Computed values

Formula; Space group; Functional; ΔH_f [eV atom⁻¹]
InSc4N5; I4/m, No. 87; r2SCAN+D3(BJ)-ATM; -1.78